Computed values

compound & symmetry & theory & remark & result \\
\hline
TaMnIrRh & I$\bar{4}$m2 & PET-OMat-S (machine-learned potential) & doubtful: it relaxed to a cell whose proportions differ from the given one's by over 8% & polycrystalline shear modulus in the Voigt-Reuss-Hill approximation 79.42 GPa; VRH Young's modulus 210.4 GPa; ν$_{H}$ 0.325; longitudinal sound velocity v$_{l}$ (polycrystalline) 4.569 km s⁻¹; polycrystalline transverse sound velocity 2.329 km s⁻¹; Debye temperature from elastic constants 314.6 K \\
Ti2Rh2CoCuAl2 & P-4m2 & PET-OMat-S (machine-learned potential) & - & polycrystalline shear modulus in the Voigt-Reuss-Hill approximation 63.07 GPa; VRH Young's modulus 167.8 GPa; second-order elastic constant C$_{11}$ 271.4 GPa; second-order elastic constant C$_{12}$ 87.44 GPa; second-order elastic constant C$_{13}$ 140.8 GPa; second-order elastic constant C$_{33}$ 205.2 GPa \\
Pb$_{3}$MgS$_{4}$ & P4/mmm & PET-MAD-S 1.6 (machine-learned potential) & - & polycrystalline shear modulus in the Voigt-Reuss-Hill approximation 26.66 GPa; VRH Young's modulus 69.21 GPa; second-order elastic constant C$_{11}$ 93.40 GPa; second-order elastic constant C$_{12}$ 56.11 GPa; second-order elastic constant C$_{13}$ 22.58 GPa; second-order elastic constant C$_{33}$ 124.1 GPa \\
Ta2WRu4Co & C2/m & PET-OMat-S (machine-learned potential) & - & polycrystalline shear modulus in the Voigt-Reuss-Hill approximation 91.63 GPa; VRH Young's modulus 245.4 GPa; ν$_{H}$ 0.339; longitudinal sound velocity v$_{l}$ (polycrystalline) 5.152 km s⁻¹; polycrystalline transverse sound velocity 2.542 km s⁻¹; Debye temperature from elastic constants 346.3 K \\